## rutile-type TiO2 with 1 Y and 1 Sb substituted on the Ti sublattice per 16-formula-unit cell, minimum-energy arrangement among those tried, cell and ions relaxed to zero stress, Cm, a ≤ b along the undistorted rutile axes, single-domain state, fixed cell, 0 K
GGA-PBEsol results
remark: the same calculation in r2SCAN+rVV10 missed its lab check; the rutile cell can't hold a distortion that may lower it; a very soft mode makes the permittivity uncertain along one axis; functionals disagree on how polar it is; the cell is polar, so this may be a frozen ferroelectric's response; undoped rutile TiO2 comes out much too soft
orientationally averaged static dielectric constant: 222
static dielectric tensor component εaa: 268
static permittivity εb: 268
εc(0): 128

## amorphous In-Ga-O with In:Ga = 2:1, O atom (bonded to 1 In and 2 Ga; 2.71 Å from the defect) at an O vacancy holding one H (charge -1; as H on metal; the missing O was bonded to 1 In and 2 Ga; nearest metals In at 1.5 Å, Ga at 2.1 Å, Ga at 2.1 Å, In at 3.2 Å and Ga at 3.4 Å)
r²SCAN results
remark: not checked against measurements; a learned potential made the glass; the structure isn't a minimum in HSE06; it may ionize in a larger cell; metals trap two of the electrons, and in HSE06 such forms are almost never as stable as charge +1; without the cell's charged background, about 0.2 eV higher per unit of positive charge; with the core hole its sign may differ
initial-state O 1s core-level binding energy shift relative to the O average in the defect-free film: -0.59 eV
initial-state oxygen 1s core-electron binding energy minus that of the same atom without the defect: 0.06 eV

## O vacancy with added F near the interface of Al-doped HfO2/SiO2 on Si(001), 0.5 Å into the amorphous SiO2 from interface 2, the first interface of SiO2 with HfO2
r²SCAN results
remark: one site in one model; one charge is only metastable; the passivant doesn't stay bonded at the defect; the same calculation in HSE06 missed its lab check
ε(0/-1) − E_VBM, Si: -1.39 eV

## amorphous In-Zn oxide (In:Zn = 5:1), O atom (bonded to 4 In at 2.05 to 2.28 Å), defect-free, quenched sample 6
LAK on r2SCAN geometries results
remark: such values missed their lab check; a learned potential made the glass
electric quadrupole coupling constant C_Q of the O-17 nucleus: 1.88 MHz

## elementary step *Al(N(CH3)2)Cl → *Al(N(CH3)2) + *Cl on the Al termination of Ni2Al3(10-11)
RPBE//rev-vdW-DF2 results
remark: this method puts whole depositions too far uphill
ΔrE for separately adsorbed species: 0.09 eV

## OH-functionalized Si(100)-(2×1) with one OH/H pair on each dimer, identically oriented throughout the row, reaction O-H* + O-GaMe2* → (O)2GaMe* + CH4 (later ligand exchange; following O-H* + GaMe3 → O-GaMe2* + CH4; the grafted Ga is bonded to one O and one OH of the surface), computational cell spanning 1.18 nm^2
transition-state theory on HSE06-D3(BJ)//r2SCAN+rVV10 with a CCSD(T) cluster correction results
remark: r2SCAN+rVV10 missed its lab check on barriers
log₁₀[k(100 °C)/s⁻¹] for the barrier-crossing step: -3.3
log₁₀[k(200 °C)/s⁻¹] for the barrier-crossing step: 0.0
log₁₀[k(300 °C)/s⁻¹] for the barrier-crossing step: 2.2
log₁₀[k(400 °C)/s⁻¹] for the barrier-crossing step: 3.7

## reaction O2* → 2 O* on Ru(10-15) precovered with 2.2 tmm per nm², 1.35 nm² cell, tmm: trimethylenemethane
optB88-vdW//rev-vdW-DF2 results
remark: the same calculation in rev-vdW-DF2 missed its lab check on clean surfaces' barriers; counts from the reactant's rearranged layer; the search may have missed a lower arrangement of the layer; no saddle was found on the path; the clean surface's value is doubtful
change in peak energy of the proposed reaction pathway from the clean surface, both referenced to the gas phase: -0.20 eV

## the aqueous cleavage of the Si-O bond of Si(C(CH3)3)(CH3)2-OSiH3 (a cluster model of a silylated oxide or low-k film) by water, 3 further explicit waters, in pure water, direct path with no adduct
ωB97M-V/SMD//B3LYP-D4 results
remark: this method missed its lab check
electronic energy of the reactant complex relative to the isolated reactants: -28.1 kJ mol⁻¹
electronic energy of the transition state relative to the separated reactants (Si-O forms, Si-O breaks and 4 H transfers): 107.7 kJ/mol
ΔE_elec of the product complex vs. separated reactants: -17.3 kJ mol⁻¹

## RuCl2(CO)3 adsorbed on Ru/Si-terminated CsCl-type RuSi(110) precovered with 6.2 CH3 per nm², periodic surface cell of 0.97 square nanometres
rev-vdW-DF2 results
remark: the surface itself rearranges; the layer rearranges into a higher form than its reference, and a lower one may exist; an adsorbed state may be short-lived
q_Bader(ads): -1.18 e
Δφ on adsorption: 0.42 eV
largest harmonic frequency of the adsorbed species: 2040 cm^-1

## ZnSe (F-43m) with a substitutional arsenic concentration of 1.4×10²¹ cm⁻³ (6.25% of the selenium sublattice), without spin-orbit coupling, periodic arrangement of neutral dopant atoms, undoped bulk r2SCAN cell dimensions
TASK on r2SCAN geometries results
remark: not checked against measurements
rigid-band EV − EF of the undoped host at the same hole density: 0.228 eV
density of states at EF with the host bands unperturbed and EF shifted to give the same hole concentration: 9.3e+21 per eV per cm³

## Sn-doped SrZrO3 perovskite (2 Sn replacing Zr per 8 f.u.), one SQS supercell relaxed to zero stress, P21/m symmetry
r2SCAN+rVV10 results
remark: not checked against measurements
maximum atomic displacement of O relative to its ideal position: 0.48 angstrom

## diffusion of the interstitial N along the (114)[1-10] symmetric tilt grain boundary in C11b MoSi2
RPBE results
remark: not checked against measurements
activation energy for migration along [1-10]: 1.52 eV
activation energy for migration along [22-1]: 1.52 eV
lowest activation energy for migration along the boundary minus that in the bulk: 0.65 eV
migration barrier in the easiest direction minus the bulk's, plus the segregation energy: -1.59 eV

## Cl-modified Ge(100) (3.1 Cl atoms/nm² added to the clean p(2×2) buckled-dimer surface), recoil ejection of GeCl from the surface, center-of-mass impulse on GeCl along the outward normal, with its Ge atom 2.03 Å below the highest atom and 3 Ge-Ge bonds to the substrate, cell area 1.28 nm², T = 0 K
r2SCAN molecular dynamics results
remark: this method missed its lab check on differences between elements' cohesive energies; a weaker kick sends it skimming sideways, and might free it in the end; the threshold for a recoil of one of its atoms alone could be quite different
threshold energy for recoil ejection: 5.94 eV
ratio of the recoil energy threshold to the removal energy with atoms held fixed: 1.26

## polar orthorhombic (Pca21) Hf0.25Zr0.75O2 with Ba on 6.25% of the cation sites and compensating vacancies on 3.12% of the O sites, unstressed, one Zr23Hf7Ba2O62 SQS, uniform polarization inversion, SA-type oxygen displacement across the cation planes, Pbcm structure on the path
HSE06 on r2SCAN+rVV10 geometries results
remark: not checked against measurements
polarisation switching barrier: 141.2 meV per formula unit

## amorphous In-Ga-Zn oxide (In:Ga:Zn = 2:3:1), O atom (bonded to 1 In and 2 Ga; 2.68 Å from the defect) at an O vacancy (charge +2; the missing O was bonded to 2 In and 1 Ga; nearest metals In at 2.1 Å, In at 2.4 Å, Ga at 2.8 Å, Ga at 3.1 Å and Zn at 3.3 Å)
LAK on r2SCAN geometries results
remark: such values missed their lab check; a learned potential made the glass; includes a lasting rearrangement of the glass
electric quadrupole coupling constant C_Q of the O-17 nucleus: 6.12 MHz

## initially bare Al(111), then modified (added F: 1.2 per nm²), recoil ejection of F from the surface, kick along the outward normal to the F atom, which has 1 F-Al bond to the surface and is outermost, 0.83 nm² cell at 0 K, one trajectory after a recoil of 6.61 eV
r2SCAN molecular dynamics results
remark: the fragment may still share charge with the slab where its flight was stopped
net potential-energy increase ΔEp after 6.83 fs: 1.32 eV
net potential-energy increase ΔEp after 14.77 fs: 2.67 eV
net potential-energy increase ΔEp after 22.49 fs: 3.44 eV
net potential-energy increase ΔEp after 33.21 fs: 4.06 eV
net potential-energy increase ΔEp after 45.52 fs: 4.45 eV
net potential-energy increase ΔEp after 56.68 fs: 4.71 eV

## interstitial-type Ga defect near the boundary of non-crystalline Al2O3 on non-crystalline InGa3Zn2O8, 6.8 Å into the amorphous InGa3Zn2O8 from interface 1, bonded to 4 O at charge +3, bonded to 1 In + 3 O at charge +1
r²SCAN results
remark: one site in one model; a metastable level in HSE06; the glass itself may hold the carrier; includes a wider rearrangement of the stack; not converged with the cell's size; the same calculation in HSE06 missed its lab check
+2/+1 CTL referenced to the VBM of amorphous InGa3Zn2O8: 1.05 eV

## pre-reaction complex of the gas-phase ligand exchange Mo(CH3)2F4 + Al(CH3)3 → Mo(CH3)3F3 + Al(CH3)2F, in the singlet electronic state
ωB97X-D3(BJ) results
r(Mo–F) of the scissile bond: 2.02 angstrom
Mayer bond order of the Mo–F bond broken in the reaction: 0.51
r(Al–C) of the scissile bond: 1.98 angstrom
Mayer bond order of the Al–C bond broken in the reaction: 1.02
Mo–C distance (bond formed in the reaction): 3.90 angstrom
Mayer bond order of the new Mo–C bond made by the reaction: 0.00

## clean TiN(100) slab, C atom (in C4H10Al; bonded to 2 H, C and Al; one of 2 alike) of the adsorbed product of the step AlEt3 → AlEt2* + Et*, surface coverage 0.86 nm⁻²
RPBE ΔSCF on r2SCAN+rVV10 geometries results
remark: not checked against measurements; the product may have lower forms
core-level C 1s binding-energy shift (relative to C bonded to 2 H, C and Al in gaseous AlEt3, after adding the adsorbate-free surface's work function): -2.36 eV

## pre-reaction complex of the gas-phase ligand exchange ZrH3Cl + BH3 → ZrH4 + BH2Cl, in the singlet electronic state
ωB97X-D3(BJ) results
MBO(H–B) for the additional bond between reactants 1 and 2: 0.70
sum of Hirshfeld charges on the atoms of the first reactant: 0.12 e

## monoclinic Al7BN8 [Cm], substitutional Bi impurity at the B site (BiB), ordered alloy
HSE results
remark: this charge state isn't settled
nearest-neighbour Bi–N distance, charge state -2: 2.29 angstrom
distance of the Bi atom from the lattice site, charge -2: 0.31 angstrom
nearest-neighbour Bi–N distance, charge state -4: 2.25 angstrom
distance of the Bi atom from the lattice site, charge -4: 0.05 angstrom

## trigonal Ta2N [P-31m], Fe hopping between interstitial positions
optB86b-vdW on r2SCAN geometries results
remark: not checked against measurements
migration barrier within the (001) plane: 1.55 eV
upper bound on the migration barrier for three-dimensional diffusion: 2.07 eV
highest saddle-point energy along the Fe diffusion path relative to bulk Fe: 5.61 eV

## wurtzite AlN [P63mc], W on Al's site, net spin 2 μB at charge +1 and 3 μB at charge 0
HISS results
remark: the spin is unsure; the carrier changes its orbital on the way; such barriers missed their lab check, and real ones can be far lower
Eb (Marcus), electron capture, q = +1: 0.26 eV

## Ir(111), with a quarter layer of O in fcc hollows (2×2), surface Ir atom (bonded to O and 9 Ir, and to Cl of the adsorbate; 1.2 Å below the adsorbate-free surface's top heavy atom) beside reacted MoOCl4 (split into Cl3MoO (on Ir and O) and Cl (on Ir)), coverage 0.98 per nm²
r2SCAN ΔSCF on r2SCAN+rVV10 geometries results
remark: its lab check passed, but had no case like this; other products may be lower
binding energy of the Ir 4f7/2 photoemission line (zero at the Fermi level, calibrated using one measured line): 60.73 eV
EB(Ir 4f7/2) − EB(substrate Ir 4f7/2): -0.08 eV
Ir 4f7/2 XPS shift due to initial-state effects, measured from the substrate's own peak: -0.05 eV
final-state relaxation term in BE(Ir 4f7/2) − BE(substrate Ir 4f7/2): -0.03 eV